| compound | system | method | remark | log10 of the forward rate constant in s⁻¹ (200 °C) | log10 of the forward rate constant in s⁻¹ (300 °C) | log10 of the forward rate constant in s⁻¹ (400 °C) | log10 of the backward rate constant in s⁻¹ (300 °C, per site at unit coverages) |
|---|---|---|---|---|---|---|---|
| surface reaction BH3_ads → BH2_ads + H_ads on Mo(110) with 8.9 × 10¹⁴ cm⁻² of preadsorbed Cl | surface cell area 1.12 nm² | harmonic transition-state theory on rev-vdW-DF2 | this method missed its lab check on clean surfaces' barriers; the layer rearranges into a higher form than its reference, and a lower one may exist | 9.9 | 10.4 | 10.8 | 8.1 |
| Si-transfer step from adsorbed SiOH to the Ru(10-11) surface, SiOH* → OH* + Si* | - | harmonic transition-state theory on RPBE//rev-vdW-DF2 | - | -4.0 | -1.3 | 0.6 | 6.4 |